DFT results

1. Ca-substituted perovskite BaTiO$_{3}$ (2 Ca on Ba sites per 8 formula units), one quasirandom cell at its zero-stress lattice parameters, P4mm space group, pseudocubic axes ordered a ≤ b ≤ c: PBEsol on r2SCAN+rVV10 geometries (remark: not checked against measurements) average calcium Born charge along a 2.57 e, mean Ca BEC along b 2.57 e, avg. Ca Born effective charge (BEC, cc component) 2.59 e, average barium Born charge along a 2.73 e, mean Ba BEC along b 2.73 e, avg. Ba Born effective charge (BEC, cc component) 2.87 e
2. (Y, Al) co-substituted perovskite CaTiO$_{3}$ (4 Y on Ca sites and 4 Al on Ti sites per 8 formula units), single stress-free SQS cell, P1, axes a$_{pc}$ ≤ b$_{pc}$ ≤ c$_{pc}$: PBEsol on r2SCAN+rVV10 geometries (remark: not checked against measurements) average calcium Born charge along a 2.45 e, mean Ca BEC along b 2.49 e, avg. Ca Born effective charge (BEC, cc component) 2.59 e, average yttrium Born charge along a 3.78 e, mean Y BEC along b 3.96 e, avg. Y Born effective charge (BEC, cc component) 3.84 e
3. Ruddlesden-Popper phase Ca$_{3}$Zr$_{2}$O$_{7}$, (001) film at -2% biaxial strain, space group Cmc21, the ideal Ruddlesden-Popper cell's axes a ≤ b: PBEsol on r2SCAN+rVV10 geometries (remark: not checked against measurements) average calcium Born charge along a 2.36 e, mean Ca BEC along b 2.36 e, avg. Ca Born effective charge (BEC, cc component) 2.50 e, average zirconium Born charge along a 5.81 e, mean Zr BEC along b 5.81 e, avg. Zr Born effective charge (BEC, cc component) 5.17 e
4. perovskite CaTiO$_{3}$ with 1 Ga_Ti and 1 Nb_Ti substitutions in 8 formula units, lowest-energy config. found, stress = 0, SG P1, pseudocubic a ≤ b ≤ c: PBEsol on r2SCAN+rVV10 geometries (remark: not checked against measurements) average calcium Born charge along a 2.42 e, mean Ca BEC along b 2.47 e, avg. Ca Born effective charge (BEC, cc component) 2.46 e, average titanium Born charge along a 6.63 e, mean Ti BEC along b 6.86 e, avg. Ti Born effective charge (BEC, cc component) 6.55 e
5. CaHfO$_{3}$ perovskite, coherently strained (111) film, biaxial ε$_{∥}$ = 0%, P21/c symmetry, referred to pseudocubic axes with c ≥ b ≥ a: PBEsol on r2SCAN+rVV10 geometries (remark: not checked against measurements) average calcium Born charge along a 2.37 e, mean Ca BEC along b 2.46 e, avg. Ca Born effective charge (BEC, cc component) 2.46 e, average hafnium Born charge along a 5.56 e, mean Hf BEC along b 5.62 e, avg. Hf Born effective charge (BEC, cc component) 5.62 e
6. perovskite CaTiO3 with 1 Ti vacancy and 2 O vacancies in 8 formula units, lowest arrangement found, stress-free, space group P1, pseudocubic axes a ≤ b ≤ c: PBEsol on r2SCAN+rVV10 geometries (remark: not checked against measurements) average calcium Born charge along a 2.49 e, mean Ca BEC along b 2.46 e, avg. Ca Born effective charge (BEC, cc component) 2.33 e, average titanium Born charge along a 5.76 e, mean Ti BEC along b 5.90 e, avg. Ti Born effective charge (BEC, cc component) 6.06 e
7. perovskite (SrHfO$_{3}$)_8 cell with 1 O missing and Ca occupying 1 of the Hf positions, lowest-energy config. found, stress = 0, SG P1, pseudocubic a ≤ b ≤ c: PBEsol on r2SCAN+rVV10 geometries (remark: not checked against measurements) average calcium Born charge along a 2.13 e, mean Ca BEC along b 2.94 e, avg. Ca Born effective charge (BEC, cc component) 2.89 e, average oxygen Born charge along a -2.60 e, mean O BEC along b -2.65 e, avg. O Born effective charge (BEC, cc component) -2.64 e
8. perovskite CaTiO3, (001) film at +2% biaxial strain, space group Pmn21, pseudocubic axes a ≤ b: PBEsol on r2SCAN+rVV10 geometries (remark: not checked against measurements) average calcium Born charge along a 2.49 e, mean Ca BEC along b 2.49 e, avg. Ca Born effective charge (BEC, cc component) 2.40 e, average titanium Born charge along a 6.17 e, mean Ti BEC along b 6.17 e, avg. Ti Born effective charge (BEC, cc component) 6.87 e